compound & space group & case & functional & result \\
\hline
Ba$_{4}$Cd$_{4}$SiGe$_{3}$ & I4mm, no. 107 & - & PBEsol & formation energy -0.47 eV per atom \\
KNbO3 & P4mm & -4.5% uniaxial strain along [001] & HSE06 & calculated direct gap E$_{g}$,dir 3.569 eV \\
Ga$_{2}$SSe$_{2}$ & Imm2, no. 44 & - & r²SCAN & reciprocal of the direction-averaged inverse hole effective mass 1.117 m0 \\
HfTaTi$_{2}$N$_{2}$ & Pm, no. 6 & - & PET-MAD-S 1.6 (machine-learned potential) & lowest zone-centre optic mode frequency (negative when imaginary) 110.0 cm-1 \\